Computed values

Compound & Symmetry & Theory & Result \\
\hline
Ni$_{3}$Ta$_{2}$Si & R$\bar{3}$m, No. 166 & DFT-r2SCAN & mean atomic volume 12.8 A^3/atom \\
GaBa$_{2}$HP$_{4}$O$_{14}$ & P$\bar{1}$, No. 2 & r2SCAN shifted to the HSE06 gap & refractive index at 589 nm for light polarized at 37° to a 1.65; refractive index n for 589 nm light polarised at 32° to the c axis 1.67; refractive index at 589 nm for light polarized at 50° to b 1.69 \\
SnY$_{2}$Se$_{4}$ & Fd$\bar{3}$m, No. 227 & r2SCAN+rVV10 & density-of-states mass of conduction electrons 1.7 m_0; effective density of states in the conduction band at room temperature 5.4e+19 cm⁻³; CB1–CB2 separation 0.00 eV; hole effective mass 0.62 m_0; density-of-states mass m$_{d}$* for holes 4.5 m_0; valence band effective density of states N$_{v}$ at room temperature 2.4e+20 cm⁻³ \\
AlMn$_{8}$Zr$_{3}$ & P3m1, No. 156 & DFT-r2SCAN & second-order elastic constant C$_{11}$ 171 GPa; second-order elastic constant C$_{12}$ 28.1 GPa; second-order elastic constant C$_{13}$ 28.2 GPa; second-order elastic constant C$_{33}$ 186 GPa; second-order elastic constant C$_{44}$ 58.2 GPa; second-order elastic constant C$_{14}$ 1.6 GPa \\
Au3ZrTe4 & P-43m & r2SCAN+rVV10 & mean Bader atomic volume of gold 27.1 Å3; mean Bader atomic volume of zirconium 14.9 Å3; mean Bader atomic volume of tellurium 34.6 Å3 \\
WFeZn$_{2}$O$_{6}$ & P2$_{1}$/c, No. 14 & r2SCAN+U shifted to the HSE06 gap & refractive index n for 589 nm light polarised at 56° to the c axis 2.48; refractive index at 589 nm for light polarized at 23° to a 2.57; refractive index along the b axis at 589 nm 2.60 \\
NbNaRb$_{2}$Te$_{4}$ & I$\bar{4}$2m, No. 121 & r2SCAN+rVV10 & average net Bader charge per Rb atom 0.79 e; average net Bader charge per Na atom 0.85 e; average net Bader charge per Nb atom 1.38 e; average net Bader charge per Te atom -0.95 e \\
TlNiGaO4 & Imma & r2SCAN+U & energy above the convex hull 103 meV atom⁻¹; mass density 7.97 g/cm3; spin-orbit-corrected formation energy per atom -1.346 eV per atom \\
SnCdLaH & P4/nmm, No. 129 & DFT-r2SCAN & real part of the relative permittivity at 633 nm 13; imaginary part of the relative permittivity at 633 nm 24 \\
IrK$_{2}$Cl$_{4}$F$_{2}$ & C2/m, No. 12 & DFT-r2SCAN & density-of-states mass of conduction electrons 5.5 m_0; effective density of states in the conduction band at room temperature 3.3e+20 cm⁻³; energy separation to the next conduction band of the same spin 2.03 eV; spin splitting between the conduction band edges 1.81 eV; hole effective mass 3.9 m_0; density-of-states mass m$_{d}$* for holes 2.3 m_0 \\
BiIn$_{2}$Zn$_{2}$ & P4/mbm, No. 127 & DFT-r2SCAN & reflectance at a wavelength of 450 nm 82 %; reflectance at a wavelength of 550 nm 82 %; reflectance at a wavelength of 633 nm 83 %; reflectance at a wavelength of 650 nm 83 % \\
tetragonal EuFe$_2$P$_2$ & I4/mmm & DFT-r2SCAN & abs. cross section per particle volume (small sphere in water, 400–700 nm) 19 μm²/μm³; abs. cross section per particle volume (small sphere in water, 700–1350 nm) 5.3 μm²/μm³ \\